1. HgBeSe$_{2}$ (No. 122): the Wannier-Mott model (on r²SCAN's masses and permittivity) binding energy of the exciton by the Wannier-Mott model 0.0222 eV, radius of the exciton by the Wannier-Mott model 41.3 Å
2. YBiSn$_{2}$O$_{7}$ (No. 74): the Wannier-Mott model (on r²SCAN's masses and permittivity) binding energy of the exciton by the Wannier-Mott model 0.214 eV, radius of the exciton by the Wannier-Mott model 7.2 Å